DFT results

| Compound | Case | Functional | Final-state Si–O bond length (new bond) [angstrom] | Final-state H–O bond length (new bond) [angstrom] |
|---|---|---|---|---|
| (101) surface of α-cristobalite SiO₂ with 4.9 Q³ silanols per nm² | reaction O-SiH2(NHtBu)* + H2O2 → O-SiH(NHtBu)(OH)* + H2O (oxidant's insertion; following O-H* + SiH2(NHtBu)2 → O-SiH2(NHtBu)* + tBuNH2; the grafted Si is bonded to one O of the surface), 1.63 nm² cell | r²SCAN+rVV10 | 1.63 | 0.96 |